Calculated properties

P substituting for Ti in CaTi2O4 (space group Cmcm) (8.33% P) was studied in r2SCAN, where its lattice parameter a equals 3.096 Å, its unit-cell parameter b equals 9.718 Å, its c-axis lattice parameter equals 10.08 Å, its average distance from the dopant site to its 6 nearest neighbors equals 2.093 Å and its volume change per atom equals 1.407 %.